r2SCAN+rVV10 run on vertical HfSSe/Mo0.75W0.25Te2 heterostructure of monolayers finished: binding energy = 15.69 meV/Å², spacing = 3.666 Å, interface dipole = 0.138 eV
r2SCAN with HSE06 band edges run on TaAl3/AlN(0001) (remark: this method failed its lab check) finished: electron barrier = 2.93 eV, hole barrier = 2.67 eV
r2SCAN+rVV10 run on hexagonal perovskite Ba5Nb4O15(0001) covered by rhombohedral Zr3O(0001) finished: shortest distance across = 2.23 Å, interface dipole = 2.23 eV
HSE06 + SOC run on Al0.875Ga0.125Sb/AlAs0.125Sb0.875 heterojunction on a (001) GaSb substrate finished: electron barrier from the first layer into the second = -0.012 eV, hole barrier from the first layer into the second = 0.126 eV, theoretical first layer's gap = 1.394 eV, theoretical second layer's gap = 1.508 eV
r²SCAN run on In on ZnO(000-1) finished: interface energy = 0.26 J/m²
r²SCAN run on TiRh3/AlGaSb2(110) finished: interface energy = 0.04 J/m²
r²SCAN run on Sr3Ca/a-HfO2 gate stack (remark: a learned potential made the glass; this method failed a lab check: effective work function on HfO₂) finished: effective work function = 3.234 eV
r²SCAN run on La/Ga2AsSb(110) finished: interface energy = -3.14 J/m²